Formula  Symmetry  Case  Method  Remark  Result
BiCa2F  P2_1/c  F-site O  r2SCAN+rVV10 with HSE06 band edges  further charges may be stable  photoluminescence linewidth at room temperature for recombination of a conduction-band electron with the defect in charge state 0 0.41 eV
Sr6Co(CN2)2N3  P21212  (110) surface, ending in Sr over N, from the bulk band edges  HSE06  The ionisation energy lies outside the usual range, so it may be wrong  CBM depth below vacuum 0.35 eV